DFT results

When a free-standing (001) film of 4 cation layers cut from polar orthorhombic (Pca21) Hf0.5Zr0.5O2 (polar axis c, Hf and Zr in alternate planes, in-plane lattice relaxed, with areas as cut, bare, faces named by its polarization as cut) is calculated with r2SCAN+rVV10 (remark: not checked against measurements; the film left that phase as it relaxed, and what it became depends on the search), the ⟨M–O⟩ bond length of 2-coordinated O at the negative polar (P⁻) termination is 1.97 angstrom, the average Bader charge of O bonded to 2 cations at the negative polar face is -1.24 e, the ⟨M–O⟩ bond length of 4-coordinated O at the negative polar (P⁻) termination is 2.22 angstrom and the average Bader charge of O bonded to 4 cations at the negative polar face is -1.37 e.